Compound & Symmetry & System & Functional & Remark & Result \\
\hline
V3Mo2Cr4 & P-3m1 & (10-10) surface, 3.6 Å film & DFT (r2SCAN) & - & E_surf 3.29 J/m2 \\
tetragonal Ti4ZnGe7 & I-4m2, #119 & - & DFT-LDA & - & near-Fermi-level density of states (DOS, window half-width ≈ 0.4 eV) 0.400 states/eV per atom \\
trigonal TaNb2VN4 & P3m1, #156 & (11-20) facet, 5.8 Å thick film & DFT (PBEsol) & - & work function 4.14 eV \\
monoclinic Ba3AuAg3 & C2/m, #12 & (100) facet, 11.2 Å thick film & hybrid DFT (HSE06) & doubtful: it includes the strain energy of another functional's geometry & E_surf 0.43 J/m2 \\